Calculated properties

We ran r2SCAN on Ta_Ti (8-fold site) in Ti7Nb3Si6 (space group P-62m) (x_Ta = 14.3%) and found that its N(E) within ~0.4 eV of E_F is 0.765 states/eV per atom. When BiSbAsPO10 (space group P1) is calculated with r2SCAN, the calculated VBM–CBM gap is 1.55 eV. When the (100) facet of Ca4AsSbO (space group I4mm) (d_slab = 6.8 Å) is calculated with SevenNet-0+D3(BJ) (machine-learned potential), the specific surface energy is 0.89 J m-2. We ran MS2 on HfTiSi2 (space group Pmc21) and found that its N(E) within ~0.4 eV of E_F is 0.340 states/eV per atom. When neutral V_O (site 2 of 3) in orthorhombic tridymite (SiO2) (space group C2221) (36-atom simulation cell) is calculated with PBEsol, the average outward breathing displacement of the defect's nearest neighbours is -0.469 Å and the maximum change in position of a host atom is 0.957 Å. We ran PET-OMat-S (machine-learned potential) on the (0001) surface of hcp Co (space group P63/mmc) (4.0 Å film) and found that its specific surface energy is 2.09 J m-2. Experimentally, Co (β (HCP), P63/mmc) has a mean surface energy of 2.1 J/m². When a neutral Si-on-C antisite (site 1 of 3) in Si5C3Ge2 (space group P3m1) (30-atom cell, from the pure elements) is calculated with PET-MAD-S 1.6 (machine-learned potential), the E_f is 0.53 eV. We ran PBEsol on the (10-10) facet of PdCrSb2 (space group P-3m1) (d_slab = 7.1 Å) and found that its workfunction is 4.74 eV. We ran RPBE on Hg substituting for Ga (site 2 of 2) in GaAl2N3 (space group Cm) (1 in 6) and found that its net spin magnetic moment per cell is 1 μ_B and its highest spin moment of any atom is 0.146 μ_B. We ran revPBE on the (010) surface of δ-CsPbI3 (space group Pnma) (9.5 Å film) and found that its EA is 2.62 eV. When neutral V_As (next to 4 Al) in In2Al3As5 (space group Cm) (30-atom supercell, referenced to the pure elements) is calculated with PBEsol+D3(BJ) (remark: doubtful: it includes the strain energy of another functional's geometry), the E_f is 4.24 eV. When InGa2AlAs4 (space group R3m) is calculated with PBE, the calculated energy separation between the highest filled and lowest empty states is 0.030 eV. When neutral V_Sc (site 3 of 3) in Sc2AlN3 (space group P-3m1) (48-atom supercell, referenced to the pure elements) is calculated with LDA (remark: doubtful: it includes the strain energy of another functional's geometry), the E_f is 10.16 eV. When S substituting for N (next to 1 Hf, 1 Nb and 4 Zr) in Hf2Zr3NbN6 (space group P2/m) (1 in 12) is calculated with RPBE (remark: doubtful: it includes the strain energy of another functional's geometry), the energy of substitution is 2.16 eV. When a neutral Li-on-Ga antisite in Li2GaAlTe4 (space group I-4) (32-atom cell) is calculated with PBE+D3(BJ) (remark: doubtful: the moment doesn't fit the electron count, so bands are partly filled on this k-mesh), the net spin magnetic moment per cell is 1.308 μ_B and the highest spin moment of any atom is 0.197 μ_B. We ran PBE on As_C in a sheet of C (substitution level 1/32) (remark: doubtful) and found that its EA is 4.21 eV. When VTaSe4 (space group Cmmm) is calculated with WC (remark: doubtful: it includes the strain energy of another functional's geometry), the heat of formation is -0.58 eV atom⁻¹. When Na2MgSeS (space group I212121) is calculated with PBEsol+D3(BJ) (remark: doubtful), the reciprocal of the direction-averaged inverse hole effective mass is 3.550 m_e. When B_Si in GeSiN2O (space group P21) (substitution level 1/6) is calculated with PBEsol, the unit-cell edge length a is 5.323 Å, the cell length b is 4.946 Å, the cell length c is 5.351 Å, the doped-site bond distance d_avg, averaged over the 4 nearest neighbours is 1.549 Å and the volume change per atom is -2.484 %. When Sn2CdSeTe2 (space group P21/m) is calculated with PBE, the unit-cell edge length a is 7.577 Å, the cell length b is 4.387 Å, the cell length c is 10.69 Å, the theoretical density is 6.393 g/cm^3, the mean NN distance is 3.027 Å and the lattice parameter β (conventional cell) is 90.10 °. We ran PBE on the (100) facet of Ta2Nb3WC6 (space group C2/m) (d_slab = 4.7 Å) (remark: doubtful: it includes the strain energy of another functional's geometry) and found that its specific surface energy is 3.20 J m-2. We ran HSE06 on CdZnO2 (space group R3m) and found that its calculated VBM–CBM gap is 1.36 eV. We ran PET-MAD-S 1.6 (machine-learned potential) on C54 TiSi2 (space group Fddd) and found that its heat of formation is -0.53 eV atom⁻¹. As measured, TiSi2 (Fddd) has a formation enthalpy of -42.9 kcal/mol, or -0.62 eV/atom (298 K). We ran PBE on CsKPdBr4 (space group Pmmm) (remark: doubtful) and found that its reciprocal of the direction-averaged inverse hole effective mass is 3.415 m_e.